{"formula": "tetragonal Al2ZnPtLa", "sg": "I4mm, No. 107", "xc": "DFT (PBEsol)", "remark": "without LO-TO splitting", "maximum zone-center phonon frequency (no LO-TO splitting) [cm⁻¹]": 307}
{"formula": "GaAl3N3P", "sg": "Amm2", "case": "at 5 GPa", "xc": "BEEF-vdW", "theoretical band gap Eg [eV]": 0.0}